B2 MnPd in Pm-3m by PBEsol => density of states within about 0.4 eV of the Fermi level 0.578 states/eV per atom, largest spin moment on one atom 3.770 μB [experiment: MnPd (CuAuI type, P4/mmm): ordered moment = 4.4 μB (for Mn, 298 K, neutron diffraction)]
TiTaSi4 in Amm2 by LDA => density of states within about 0.4 eV of the Fermi level 0.426 states/eV per atom
rhombohedral Bi₂RuFeO₆ in R3, point defect Ge_{Bi} (site 2 of 2), site fraction 1/6 by r2SCAN (remark: not the ground state; doubtful) => density of states within about 0.4 eV of the Fermi level 0.428 states/eV per atom, spin polarisation near the Fermi level -3.71 %, net spin moment of the cell 12.81 μB, largest spin moment on one atom 3.757 μB
orthorhombic Ti₂Pt₂GeSi in Pmn2₁ by r2SCAN (remark: doubtful: the average over energy may be far from the value at the Fermi level itself, and can even change the other way) => density of states within about 0.4 eV of the Fermi level 0.388 states/eV per atom
rhombohedral Li₄MgHg₂Ge in R3m by PBE+D3(BJ) => density of states within about 0.4 eV of the Fermi level 0.242 states/eV per atom
HfVPd2Ni4Ge4 in I4mm by MS2 => density of states within about 0.4 eV of the Fermi level 0.769 states/eV per atom
fcc Ti, point defect Bᵢ×, supercell of 27 atoms by BLYP => density of states within about 0.4 eV of the Fermi level 1.573 states/eV per atom
SrMg2 in P63/mmc by LDA => density of states within about 0.4 eV of the Fermi level 0.719 states/eV per atom
hexagonal LiYGa₄ in P6̄m2, point defect Hf_{Y}, 16.7% Hf doping by r2SCAN (remark: doubtful) => density of states within about 0.4 eV of the Fermi level 0.161 states/eV per atom
monoclinic TiPt₂NiSi₄ in Pm, point defect Al_{Si} (site 3 of 4), 12.5% Al doping by PBE => density of states within about 0.4 eV of the Fermi level 0.492 states/eV per atom
NbWS4, P substituting for S (next to 1 Nb and 2 W) in a sheet, 6.25% P by PBEsol => density of states within about 0.4 eV of the Fermi level 0.497 states/eV per atom
Mo3GeSi5 in Cm by rSCAN => density of states within about 0.4 eV of the Fermi level 0.107 states/eV per atom
TaNbC in Cm, P substituting for C (site 2 of 2), 16.7% P by PW91 => density of states within about 0.4 eV of the Fermi level 0.411 states/eV per atom
Co3NiGeSi3 in R3 by r2SCAN+SOC => density of states within about 0.4 eV of the Fermi level 0.339 states/eV per atom
orthorhombic PdNiGeSi in Pmn2₁, point defect Ga_{Ge}, site fraction 1/8 by r2SCAN => density of states within about 0.4 eV of the Fermi level 0.265 states/eV per atom
trigonal TaSnSe₄ in P3̄m1, point defect Sb_{Sn}, site fraction 1/4 by PBE => density of states within about 0.4 eV of the Fermi level 0.384 states/eV per atom